KSe4Sn2 (Cm) was studied in r2SCAN+rVV10 shifted to the HSE06 gap, where its refractive index extrapolated to infinite wavelength equals 2.47, its electronic part of the relative permittivity (εel) equals 6.09, its real part of the complex refractive index at 589 nm equals 2.76, its long-wavelength birefringence equals 0.078, its double refraction for 589 nm light equals 0.079 and its energy at which direct absorption first reaches 1 per micrometre equals 2.29 eV.
C13H17NO4 (P-1) was studied in r2SCAN+rVV10 shifted to the HSE06 gap, where its refractive index extrapolated to infinite wavelength equals 1.66, its electronic part of the relative permittivity (εel) equals 2.74, its real part of the complex refractive index at 589 nm equals 1.68, its long-wavelength birefringence equals 0.170, its double refraction for 589 nm light equals 0.187 and its νd equals 35.
Within r2SCAN+U shifted to the HSE06 gap, AmMnO6Te (C2/c) is found to have a refractive index extrapolated to infinite wavelength of 2.13, an electronic part of the relative permittivity (εel) of 4.53, a real part of the complex refractive index at 589 nm of 2.34, a long-wavelength birefringence of 0.141, a double refraction for 589 nm light of 0.194 and an energy at which direct absorption first reaches 1 per micrometre of 2.52 eV.
Ba2BrCClN2 (Cm) was studied in r2SCAN+rVV10 shifted to the HSE06 gap, where its refractive index extrapolated to infinite wavelength equals 1.79, its electronic part of the relative permittivity (εel) equals 3.21, its real part of the complex refractive index at 589 nm equals 1.82, its long-wavelength birefringence equals 0.220, its double refraction for 589 nm light equals 0.242 and its νd equals 35.
Within r2SCAN shifted to the HSE06 gap, La2PdPtO6 (C2/m) is found to have a refractive index extrapolated to infinite wavelength of 2.44, an electronic part of the relative permittivity (εel) of 5.97, a real part of the complex refractive index at 589 nm of 2.58, a long-wavelength birefringence of 0.116, a double refraction for 589 nm light of 0.161 and an energy at which direct absorption first reaches 1 per micrometre of 3.12 eV.
Within r2SCAN shifted to the HSE06 gap, BaNbO6Rh (C2) is found to have a refractive index extrapolated to infinite wavelength of 2.32, an electronic part of the relative permittivity (εel) of 5.40, a real part of the complex refractive index at 589 nm of 2.39, a long-wavelength birefringence of 0.323, a double refraction for 589 nm light of 0.723 and an energy at which direct absorption first reaches 1 per micrometre of 1.92 eV.
NaAlF4 (sodium tetrafluoroaluminate) (P21/c) was studied in r2SCAN shifted to the HSE06 gap, where its refractive index extrapolated to infinite wavelength equals 1.35, its electronic part of the relative permittivity (εel) equals 1.82, its real part of the complex refractive index at 589 nm equals 1.35, its long-wavelength birefringence equals 0.007, its double refraction for 589 nm light equals 0.007 and its νd equals 140.
Al2O9Sr3W (P-3m1) was studied in r2SCAN shifted to the HSE06 gap, where its refractive index extrapolated to infinite wavelength equals 2.04, its electronic part of the relative permittivity (εel) equals 4.15, its real part of the complex refractive index at 589 nm equals 2.09, its long-wavelength birefringence equals 0.015, its double refraction for 589 nm light equals 0.017 and its νd equals 25.
Ca5V3O12F (calcium fluorovanadate) (P63/m) was studied in r2SCAN shifted to the HSE06 gap, where its refractive index extrapolated to infinite wavelength equals 1.89, its electronic part of the relative permittivity (εel) equals 3.58, its real part of the complex refractive index at 589 nm equals 1.93, its long-wavelength birefringence equals 0.008, its double refraction for 589 nm light equals 0.010 and its νd equals 33.
Within r2SCAN+rVV10 shifted to the HSE06 gap, K4CdBr6 (R-3c) is found to have a refractive index extrapolated to infinite wavelength of 1.73, an electronic part of the relative permittivity (εel) of 3.00, a real part of the complex refractive index at 589 nm of 1.77, a long-wavelength birefringence of 0.000, a double refraction for 589 nm light of 0.001 and a νd of 31.
Within r2SCAN+rVV10 shifted to the HSE06 gap, In2S2Se2Zn (P1) is found to have a refractive index extrapolated to infinite wavelength of 2.49, an electronic part of the relative permittivity (εel) of 6.20, a real part of the complex refractive index at 589 nm of 2.72, a long-wavelength birefringence of 0.038, a double refraction for 589 nm light of 0.098 and an energy at which direct absorption first reaches 1 per micrometre of 2.27 eV.
Br8K3PbTl3 (R-3m) was studied in r2SCAN+rVV10 shifted to the HSE06 gap, where its refractive index extrapolated to infinite wavelength equals 1.89, its electronic part of the relative permittivity (εel) equals 3.58, its real part of the complex refractive index at 589 nm equals 1.95, its long-wavelength birefringence equals 0.020, its double refraction for 589 nm light equals 0.024 and its νd equals 20.
Within r2SCAN shifted to the HSE06 gap + spin-orbit coupling, KSrHgBi (F-43m) is found to have a refractive index extrapolated to infinite wavelength of 4.80, an electronic part of the relative permittivity (εel) of 23.0, a real part of the complex refractive index at 589 nm of 2.09, an energy at which direct absorption first reaches 1 per micrometre of 0.56 eV, a calculated excess of the optical onset over the energy gap of 0.00 eV and an energy at which direct absorption first reaches 10 per micrometre of 0.89 eV.
CuO6RuSr2 (C2/m) was studied in r2SCAN shifted to the HSE06 gap, where its refractive index extrapolated to infinite wavelength equals 3.43, its electronic part of the relative permittivity (εel) equals 11.8, its real part of the complex refractive index at 589 nm equals 2.71, its long-wavelength birefringence equals 0.401, its double refraction for 589 nm light equals 1.575 and its energy at which direct absorption first reaches 1 per micrometre equals 1.42 eV.
SrZrGeO5 (C2/c) was studied in r2SCAN shifted to the HSE06 gap, where its refractive index extrapolated to infinite wavelength equals 1.84, its electronic part of the relative permittivity (εel) equals 3.38, its real part of the complex refractive index at 589 nm equals 1.86, its long-wavelength birefringence equals 0.073, its double refraction for 589 nm light equals 0.080 and its νd equals 44.
FeBeSi (Fdd2) was studied in r2SCAN shifted to the HSE06 gap, where its refractive index extrapolated to infinite wavelength equals 4.50, its electronic part of the relative permittivity (εel) equals 20.3, its real part of the complex refractive index at 589 nm equals 4.66, its long-wavelength birefringence equals 0.650, its double refraction for 589 nm light equals 0.642 and its energy at which direct absorption first reaches 1 per micrometre equals 1.64 eV.
Within r2SCAN+rVV10 shifted to the HSE06 gap, C10H12N2O5 (P21) is found to have a refractive index extrapolated to infinite wavelength of 1.71, an electronic part of the relative permittivity (εel) of 2.94, a real part of the complex refractive index at 589 nm of 1.75, a long-wavelength birefringence of 0.126, a double refraction for 589 nm light of 0.142 and a νd of 31.
Bi2(SO4)3 (bismuth sulfate) (C2/c) was studied in r2SCAN shifted to the HSE06 gap, where its refractive index extrapolated to infinite wavelength equals 1.68, its electronic part of the relative permittivity (εel) equals 2.81, its real part of the complex refractive index at 589 nm equals 1.70, its long-wavelength birefringence equals 0.020, its double refraction for 589 nm light equals 0.021 and its νd equals 39.
Within r2SCAN+rVV10 shifted to the HSE06 gap, InSiPo (R-3m) is found to have a refractive index extrapolated to infinite wavelength of 3.42, an electronic part of the relative permittivity (εel) of 11.7, a real part of the complex refractive index at 589 nm of 4.19, a long-wavelength birefringence of 0.047, a double refraction for 589 nm light of 0.059 and an energy at which direct absorption first reaches 1 per micrometre of 1.42 eV.
F7KVZr (Pnna) was studied in r2SCAN+U shifted to the HSE06 gap, where its refractive index extrapolated to infinite wavelength equals 1.54, its electronic part of the relative permittivity (εel) equals 2.36, its real part of the complex refractive index at 589 nm equals 1.56, its long-wavelength birefringence equals 0.014, its double refraction for 589 nm light equals 0.014 and its νd equals 28.
Within r2SCAN+U shifted to the HSE06 gap, K5O5U (C2/m) is found to have a refractive index extrapolated to infinite wavelength of 1.74, an electronic part of the relative permittivity (εel) of 3.04, a real part of the complex refractive index at 589 nm of 1.78, a long-wavelength birefringence of 0.055, a double refraction for 589 nm light of 0.055 and an energy at which direct absorption first reaches 1 per micrometre of 4.11 eV.
Within r2SCAN shifted to the HSE06 gap, BiO6SbTe (P-31c) is found to have a refractive index extrapolated to infinite wavelength of 2.39, an electronic part of the relative permittivity (εel) of 5.72, a real part of the complex refractive index at 589 nm of 2.58, a long-wavelength birefringence of 0.089, a double refraction for 589 nm light of 0.017 and an energy at which direct absorption first reaches 1 per micrometre of 2.39 eV.
Br6CePbTl (P-31c) was studied in r2SCAN+U shifted to the HSE06 gap, where its refractive index extrapolated to infinite wavelength equals 1.81, its electronic part of the relative permittivity (εel) equals 3.27, its real part of the complex refractive index at 589 nm equals 1.84, its long-wavelength birefringence equals 0.033, its double refraction for 589 nm light equals 0.036 and its νd equals 33.
RbAgAuBr6 (P1) was studied in r2SCAN+rVV10 shifted to the HSE06 gap, where its refractive index extrapolated to infinite wavelength equals 2.38, its electronic part of the relative permittivity (εel) equals 5.64, its real part of the complex refractive index at 589 nm equals 2.36, its long-wavelength birefringence equals 0.866, its double refraction for 589 nm light equals 0.951 and its energy at which direct absorption first reaches 1 per micrometre equals 1.37 eV.
Within r2SCAN shifted to the HSE06 gap, Na3MnCr2S6 (C2/m) is found to have a refractive index extrapolated to infinite wavelength of 2.77, an electronic part of the relative permittivity (εel) of 7.67, a real part of the complex refractive index at 589 nm of 2.92, a long-wavelength birefringence of 0.471, a double refraction for 589 nm light of 0.722 and an energy at which direct absorption first reaches 1 per micrometre of 0.93 eV.
Within r2SCAN shifted to the HSE06 gap, Ba2F5O2V (P-1) is found to have a refractive index extrapolated to infinite wavelength of 1.69, an electronic part of the relative permittivity (εel) of 2.86, a real part of the complex refractive index at 589 nm of 1.72, a long-wavelength birefringence of 0.178, a double refraction for 589 nm light of 0.198 and a νd of 39.
Within r2SCAN shifted to the HSE06 gap, Ag2F8InNa (I422) is found to have a refractive index extrapolated to infinite wavelength of 1.69, an electronic part of the relative permittivity (εel) of 2.85, a real part of the complex refractive index at 589 nm of 1.76, a long-wavelength birefringence of 0.135, a double refraction for 589 nm light of 0.188 and a νd of 9.9.
Cl6CuLiRb2 (Fm-3m) was studied in r2SCAN shifted to the HSE06 gap, where its refractive index extrapolated to infinite wavelength equals 2.23, its electronic part of the relative permittivity (εel) equals 4.99, its real part of the complex refractive index at 589 nm equals 2.10, its energy at which direct absorption first reaches 1 per micrometre equals 1.52 eV, its calculated excess of the optical onset over the energy gap equals 0.27 eV and its energy at which direct absorption first reaches 10 per micrometre equals 1.71 eV.
Cr4Cu2MgS8 (R-3m) was studied in r2SCAN shifted to the HSE06 gap, where its refractive index extrapolated to infinite wavelength equals 3.00, its electronic part of the relative permittivity (εel) equals 8.98, its real part of the complex refractive index at 589 nm equals 3.57, its long-wavelength birefringence equals 0.008, its double refraction for 589 nm light equals 0.119 and its energy at which direct absorption first reaches 1 per micrometre equals 1.67 eV.
Within r2SCAN+rVV10 shifted to the HSE06 gap, DyK3La2Te6 (C2/m) is found to have a refractive index extrapolated to infinite wavelength of 2.46, an electronic part of the relative permittivity (εel) of 6.04, a real part of the complex refractive index at 589 nm of 2.74, a long-wavelength birefringence of 0.164, a double refraction for 589 nm light of 0.280 and an energy at which direct absorption first reaches 1 per micrometre of 2.77 eV.
C14H12F2N6O2S (P-1) was studied in r2SCAN+rVV10 shifted to the HSE06 gap, where its refractive index extrapolated to infinite wavelength equals 1.76, its electronic part of the relative permittivity (εel) equals 3.09, its real part of the complex refractive index at 589 nm equals 1.80, its long-wavelength birefringence equals 0.280, its double refraction for 589 nm light equals 0.314 and its νd equals 23.
Within r2SCAN+rVV10 shifted to the HSE06 gap, NaNpCl6 (C2/m) is found to have a refractive index extrapolated to infinite wavelength of 1.87, an electronic part of the relative permittivity (εel) of 3.49, a real part of the complex refractive index at 589 nm of 1.96, a long-wavelength birefringence of 0.032, a double refraction for 589 nm light of 0.045 and an energy at which direct absorption first reaches 1 per micrometre of 2.50 eV.